DFT results

## the reaction Rh(EtCp)(cod)* → Rh(cod)* + (EtCp)* on Rh(211) precovered with 7.9 NH per nm², 1.78 nm² cell, cod: 1,5-cyclooctadiene
harmonic transition-state theory on rev-vdW-DF2 results
remark: this method missed its lab check on clean surfaces' barriers; only an estimate, as no saddle converged; may be too fast, as any rise to the separated fragments isn't counted
log₁₀ of the forward rate constant kf (s⁻¹) at 200 °C: 1.0
log₁₀ of the forward rate constant kf (s⁻¹) at 300 °C: 3.0
log₁₀ of the forward rate constant kf (s⁻¹) at 400 °C: 4.4

## reaction MoO2(acac)2* + H* → MoO2(acac)* + Hacac* on Mo(110) precovered with 4.6 H per nm², 1.75 nm² cell, Hacac: acetylacetone (enol), acac: acetylacetonate
harmonic transition-state theory on RPBE//rev-vdW-DF2 results
remark: an adsorbed state may be short-lived; the barrier may be too high, as the path starts above the reactants' lowest state; the barrier may be too low, as DFT didn't follow the whole path; a lower path may have been missed; only an estimate, as no saddle converged; may be too fast, as any rise to the separated fragments isn't counted
log10 of the forward rate constant in s⁻¹ at 200 °C, per site at unit coverages: -8.5
log10 of the forward rate constant in s⁻¹ at 300 °C, per site at unit coverages: -4.5
log10 of the forward rate constant in s⁻¹ at 400 °C, per site at unit coverages: -1.7

## the reaction CH2CHCH* + O* → CHCHCH* + OH* on Ir(100)
harmonic transition-state theory on rev-vdW-DF2 results
remark: this method missed its lab check on barriers
log10 of the forward rate constant in s⁻¹ at 200 °C, per site at unit coverages: 2.5
log10 of the forward rate constant in s⁻¹ at 300 °C, per site at unit coverages: 4.3
log10 of the forward rate constant in s⁻¹ at 400 °C, per site at unit coverages: 5.7
base-10 logarithm of the per-site reverse rate constant in s⁻¹ at 300 °C and unit coverages: -0.4